Simulation summary

Calculations on Na2LiMoO3F3 (No. 146) with DFT (PBEsol) yield an elastic constant C44 of 25.17 GPa, a Poisson's ratio (Hill average) of 0.289, a longitudinal speed of sound in a polycrystal of 4.993 km/s, a transverse speed of sound in a polycrystal of 2.720 km/s and an elastic Debye temperature of 390.3 K.